| Formula | Symmetry | Theory | Bulk modulus [GPa] |
|---|---|---|---|
| Ir₂Ta | Cmcm | GGA-PBEsol | 314 |
| MgPb₂Se₃ | P3̄m1 | GGA-PBEsol | 57 |
| BiNi₄In₄Sb₃ | P4̄3m | PET-OMat-S (machine-learned potential) | 77 |
| TiMgLi₂Se₄ | P2/m | PET-OMAD-S+D3(BJ) (machine-learned potential) | 53 |
| PdRhTa₂ | P4/mmm | PET-OMat-S (machine-learned potential) | 209 |
| Au₅ScSi | P4/mmm | MACE-MPA-0 (machine-learned potential) | 110 |
| tricalcium dinitride | P6₃/mmc | r²SCAN | 72 |
| In₂AgAsTe₂ | I4̄m2 | GGA-PBEsol | 48 |
| Sn5GeSi4 | Imm2 | PET-MAD-S 1.6 (machine-learned potential) | 57 |
| Ga₂Ni₄ZrY | P6̄m2 | MACE-MPA-0 (machine-learned potential) | 116 |
| Bi₃AgO₆ | P2/m | MACE-MPA-0 (machine-learned potential) | 80 |
| PdIr₂Y₃ | P4/mmm | MACE-MPA-0 (machine-learned potential) | 112 |
| ordered Hg₀.₈Mg₀.₂Se₀.₈Te₀.₂ | Imm2 | MACE-MPA-0 (machine-learned potential) | 38 |
| Ni₆CuNb | Cmmm | SevenNet-l3i5 (machine-learned potential) | 204 |
| ordered LiCaAs₀.₅P₀.₅ | P4̄m2 | GGA-PBEsol | 42 |
| In2Al3AsP4 | R3m | PET-OMAD-S (machine-learned potential) | 72 |
| SnMoTi₂ | P4/mmm | PET-OMat-S (machine-learned potential) | 133 |
| Al₂SrC₂ | P3̄m1 | GGA-PBEsol | 121 |
| Ga₂CuPd₄Sc | P4/mmm | HSE | 144 |
| Co₃MnBa₂Sb₄ | C222 | GGA-PBEsol | 62 |
| ordered Mg₀.₇₅Cd₀.₂₅PtIn | P4̄3m | PET-OMAD-S (machine-learned potential) | 89 |
| SnRbH | P2₁/m | GGA-PBEsol | 14 |
| Ga₄B₂PSb₅ | P3m1 | MACE-MPA-0 (machine-learned potential) | 61 |
| ZnCuHf | Immm | GGA-PBEsol | 129 |
| ZnAuCsTe₂ | Cmme | SevenNet-0 (machine-learned potential) | 15 |
| TiBe | Pm3̄m | GGA-PBEsol | 131 |
| HfNbZnIn | P4mm | HSE03 | 123 |
| Ti2N2O | I4/mmm | PET-MAD-S 1.6 (machine-learned potential) | 162 |
| Pb₂SbBr | R3̄m | GGA-PBEsol | 37 |
| Sn₂PtNi | P3̄m1 | GGA-PBEsol | 136 |
| BiLi₄K₂As | Pmm2 | Hartree-Fock | 17 |
| B₅N₄Sb | I4̄ | GGA-PBEsol | 244 |